DFT results

ZnTi3N2 in P63/mmc; r²SCAN; E_f -1.43 eV per atom
Al2GaIn3As5P in Cm; PBEsol; E_f -0.29 eV per atom
MgTa4C2As in P-6m2; PET-OMat-S (machine-learned potential); E_f -0.45 eV per atom
PdMnSeS3 in Cm; SevenNet-0 (machine-learned potential) (remark: doubtful: it includes the strain energy of another functional's geometry); E_f -0.30 eV per atom
CuAl2-type In2Ag; r²SCAN; E_f -0.04 eV per atom
Ag5Pd5Sn2 in Pmm2, Pmm2 order with 17% unlike pairs; WC (remark: doubtful: it includes the strain energy of another functional's geometry); E_f -0.19 eV per atom
Al6GaN4As3 in R3m; PET-MAD-S 1.6 (machine-learned potential); E_f -0.63 eV per atom
TiMgN2 in Pnma; PET-OMat-S (machine-learned potential); E_f -1.36 eV per atom
BiAlPb2O6 in I4/m; PBEsol; E_f -1.51 eV per atom
Cu2RhCl6 in R-3; rVV10; E_f -0.72 eV per atom
C2N2Te3 in Pnma; LDA (remark: doubtful: it includes the strain energy of another functional's geometry); E_f 0.59 eV per atom
Co3Si in Pm-3m; r²SCAN; E_f -0.15 eV per atom
PtV2S6 in C2/m; r2SCAN+SOC (remark: doubtful: it includes the strain energy of another functional's geometry); E_f -0.77 eV per atom
Ge2Mg2S3Te in Cm; PBEsol; E_f -0.73 eV per atom
Al4In3As4P3 in R3m; HSE06 (remark: doubtful: it includes the strain energy of another functional's geometry); E_f -0.50 eV per atom
Ti3Si in Pm-3n; PET-OMat-S (machine-learned potential); E_f -0.45 eV per atom
C16H4Cl4P4 in P-1; r²SCAN (remark: doubtful: it includes the strain energy of another functional's geometry); E_f 0.12 eV per atom
AlZnCo2Rh2Ti2 in P-4m2; WC (remark: doubtful: it includes the strain energy of another functional's geometry); E_f -0.68 eV per atom
Nb3TaAs2N2 in Cm; PBEsol (remark: doubtful: it includes the strain energy of another functional's geometry); E_f -0.76 eV per atom
Rh2BaSb2 in I4/mmm; PBEsol; E_f -0.68 eV per atom
D022 TiAl3 in I4/mmm; LAK; E_f -0.43 eV per atom; vs lab value: formation enthalpy -34 kcal/mol
SnSc2Te in I-42d; r²SCAN; E_f -0.53 eV per atom
Nb4GeC3 in P63/mmc; PBEsol; E_f -0.65 eV per atom
NbHfSe3Te in P3m1; r2SCAN+rVV10; E_f -1.12 eV per atom